Simulation summary

| Crystal | Space group | System | measured | Method | Remark | Result |
|---|---|---|---|---|---|---|
| Bi2S2Te | C2/m | -1.5% uniaxial deformation along [100] | - | r2SCAN+D3(BJ) | - | computed smallest direct gap 1.501 eV |
| HfZr2B6 | P6/mmm | - | - | optB86b-vdW | - | volume per atom 10.1 Å³ per atom |
| L12 ScRh3 | - | constrained to the TaRh3 lattice | - | sX-LDA | - | computed energy gap 0.00 eV |
| hexagonal barium dibromide | P-62m | +1.5% uniaxial deformation along [1-100] | - | PBE0 | - | computed energy gap 5.64 eV |
| ditin trioxide | R-3 | ε_biax = -1.2% in the (0001) plane | - | DFT-r2SCAN | - | computed energy gap 2.65 eV |
| niobium digermanide | I4/mmm | constrained to the WGe2 lattice | - | DFT-r2SCAN | - | ⟨dNN⟩ 2.703 Å; average of the 10 shortest interatomic distances from the Nb site 2.716 Å |
| zinc-blende beryllium monoxide | - | - | BeO (P63mc): electronic permittivity 2.93 (infrared Lorentz oscillator parameter); BeO (bromellite, P63mc): size of the birefringence 0.015 (at 589 nm); BeO (hexagonal, P63mc): refractive index 1.72 (at 589 nm) | DFT-r2SCAN | - | average electronic part of the relative permittivity 2.956; directionally averaged long-wavelength refractive index 1.719; birefringence Δn (ne − no) 0.000 |
| W2VSe4Te2 | P3m1 | - | - | rVV10 | - | magnetic moment per atom 0.11 μB per atom |
| CaCdC4N4S4 | C2 | - | - | DFT-r2SCAN | without LO-TO splitting | ω_max(Γ) 2060 cm⁻¹ |
| CdY3N | Pm-3m | - | - | DFT-PBEsol | - | D_calc 6.020 g/cm³; ⟨dNN⟩ 2.582 Å; cell length a 4.769 Å; average of the 12 shortest interatomic distances from the Cd site 3.372 Å |
| Ba2InSbO6 | Fm-3m | - | - | DFT-PBEsol | - | volume per atom 14.1 Å³ per atom |
| TiV2C | Cmcm | - | - | DFT (LDA) | - | density of electronic states g(E) within roughly 0.2 eV on either side of the Fermi level 0.760 states/eV per atom |